DFT results

compound & space group & system & functional & remark & result & measured \\
\hline
W2MoS9 & #65 & at p = 4.5 GPa & LDA & - & calculated bandgap energy 0.00 eV & - \\
Sb2POBr & P4/nmm & - & LDA & - & cell volume per atom 21.4 Å³ per atom & - \\
TaNbN & Cm & - & LAK & doubtful: it includes the strain energy of another functional's geometry & E_form -0.97 eV atom⁻¹ & - \\
CoNiSi4 & P4/mmm & - & PBE & - & cell volume per atom 13.0 Å³ per atom & - \\
Y2MnCoPb2 & P-4m2 & - & r2SCAN & - & total density of states (TDOS) at E_F 0.495 states/eV per atom; spin polarization near E_F -47.92 %; max. atomic spin moment m_s 4.023 μB & - \\
MgCdZn2S4 & #38 & - & SevenNet-l3i5 (machine-learned potential) & - & bulk modulus B_0 54 GPa & - \\
CuPt-ordered GaAlAs2 & - & -0.75% [0001] uniaxial strain & r2SCAN+rVV10 & - & calculated bandgap energy 1.38 eV & - \\
cubic Ag2O & Pn-3m & - & HSE06+D3(BJ) & - & calculated smallest valence-to-conduction band gap at the same k-point 1.120 eV & band gap = 1.2 eV (300 K) \\
B5P3As2 & #160 & - & GFN1-xTB (tight binding) & - & S-wave velocity of the polycrystalline material 5.778 km s⁻¹; Debye temperature from elastic constants 818.5 K & - \\
LaZnPO & P4/nmm & -0.5% biaxial strain in the (100) plane & PBE & - & m_e* 0.25 m0 & - \\
GeSb2Se2Te2 & - & two-dimensional structure & PBE & doubtful & E_vac − E_CBM 5.23 eV & - \\
half-Heusler NbCoSb & - & ε_biax = +2.4% in the (001) plane & vdW-DF2 & - & lowest zone-centre optic mode frequency (negative when imaginary) 135.4 1/cm & - \\
Ge3Si3N8 & Pm & +1.5% uniaxial strain along [100] & PBE & - & total energy per atom referenced to zero strain 1.918 meV/atom; uniaxial tensile stress (negative in compression) 3.664 GPa & - \\
AlInMnNi & #123 & ε_biax = +2% in the (001) plane & MACE-MPA-0 (machine-learned potential) & - & cell volume per atom 14.8 Å³ per atom & - \\
Cs2PNO6 & #6 & ε_biax = +2% in the (100) plane & PBEsol & - & cell volume per atom 22.7 Å³ per atom & - \\
Ti2W5 & Fmmm & -1% uniaxial strain along [100] & PBEsol & - & a-axis lattice constant 3.115 angstrom; cell length b 4.497 angstrom; c 31.21 angstrom; density 15.42 g/cm³; average nearest-neighbor distance 2.712 angstrom; shortest W nearest-neighbour distance 2.702 angstrom & - \\